Simulation summary

Calculations on NaErS2 (10-14) [R-3m] on top of SiGe (110) [F-43m] with r2SCAN+rVV10 yield an interface separation energy of 0.706 J m⁻², a shortest nearest-neighbour distance across the interface of 2.32 Å and an interfacial dipole shift of -1.83 eV.

With r2SCAN+rVV10, we obtain for Bi(0001) on Ta-ended TaN(10−12) (tungsten carbide structure) a work of interfacial separation per unit area of 2.18 J m⁻², a metal–substrate work of adhesion W_a (not exceeding 2σ_metal) of 0.622 J m⁻², an angle of contact of 0 deg and an interlayer distance at the interface of 1.92 Å.